With r2SCAN meta-GGA, we obtain for a substitutional Cr impurity at the C site (Cr<sub>C</sub>) in zinc-blende carborundum (charge +1, 3 unpaired electrons, Cr relaxed off the site, like an interstitial beside a vacancy) a d(Cr–C) for the 3 closest C neighboring Cr or its starting site of 2.14 Å, a spring constant for stretching between chromium and each of the 3 closest carbon atoms adjacent to it or to its initial position of 6.0 eV/Å², a d(Cr–Si) for the 3 closest Si neighboring Cr or its starting site of 2.19 Å, a spring constant for stretching between chromium and each of the 3 closest silicon atoms adjacent to it or to its initial position of 13.5 eV/Å², a 4th shortest Cr···Si contact distance among Si atoms adjacent to Cr or to its initial position of 3.10 Å and a Cr–Si stretching force constant for the 4th nearest Si among the neighbors of Cr and of its initial site of -1.9 eV/Å².